{"compound": "NaCeTeSe", "space_group": "R3m", "method": "r2SCAN+rVV10 shifted to the HSE06 gap", "real part of the refractive index at 589 nm with the electric field perpendicular to c": 2.52, "nc(589 nm)": 2.36}
{"compound": "barium cyanate", "space_group": "R-3c", "method": "r2SCAN shifted to the HSE06 gap", "real part of the refractive index at 589 nm with the electric field perpendicular to c": 1.90, "nc(589 nm)": 1.59}
{"compound": "SrCa3Cu2O6", "space_group": "Cm", "method": "r2SCAN shifted to the HSE06 gap", "nc(589 nm)": 1.88, "index of refraction for 589 nm light polarized perpendicular to the bc-plane": 2.03, "nb(589 nm)": 2.71}
{"compound": "TlZnRhF₆", "space_group": "Imma", "method": "r2SCAN shifted to the HSE06 gap", "RI at 589 nm (along a)": 1.71, "nb(589 nm)": 1.77, "nc(589 nm)": 1.69}